Computed values

- CaZn [R-3m], (11-20) surface, 10.9 Å film: HSEsol DOS within ~0.2 eV of E_F 0.801 states/eV per atom
- BaPdSbO6 [P312]: BLYP DOS within ~0.2 eV of E_F 0.861 states/eV per atom
- MgCu2O3 (010) [Pmmn, orthorhombic], 14.0 Å film: PBEsol DOS within ~0.2 eV of E_F 0.518 states/eV per atom
- TaPd (110) [P4/mmm, tetragonal], 5.9 Å film: HSE06 DOS within ~0.2 eV of E_F 0.603 states/eV per atom
- PtAuAg2 [P-6m2, hexagonal]: LDA DOS within ~0.2 eV of E_F 0.346 states/eV per atom, mean carrier speed at the Fermi energy 9.297 10⁵ m/s
- Zr3TaTe8 [R-3m, rhombohedral], free-standing 2D crystal, 2 layers: r²SCAN+SOC (remark: doubtful) DOS within ~0.2 eV of E_F 0.380 states/eV per atom
- BaAu2SnSb [I-4m2], (100) surface, 7.1 Å film: LDA DOS within ~0.2 eV of E_F 0.527 states/eV per atom
- ZrAuAl2, (001)-oriented film, about 13 Å thick (on the ordered crystal's own axes): PBEsol DOS within ~0.2 eV of E_F 0.691 states/eV per atom
- La2Rh, (11-20)-oriented film, about 8 Å thick: r2SCAN DOS within ~0.2 eV of E_F 1.151 states/eV per atom
- NiAu2Zn (110) [P4mm, tetragonal], 4.0 Å film: HSE06 (remark: doubtful) DOS within ~0.2 eV of E_F 0.327 states/eV per atom
- La5PAs4 [Immm]: PBEsol DOS within ~0.2 eV of E_F 0.118 states/eV per atom, polycrystalline shear modulus in the Voigt-Reuss-Hill approximation 42.78 GPa, VRH Young's modulus 107.2 GPa, Poisson's ratio from the Hill-averaged bulk and shear moduli 0.253, isotropic aggregate V_P 4.626 km/s, polycrystalline shear wave velocity 2.659 km/s
- Li2CdSb, (110)-oriented film, about 7 Å thick, with Zn for the outermost Cd: r2SCAN DOS within ~0.2 eV of E_F 0.250 states/eV per atom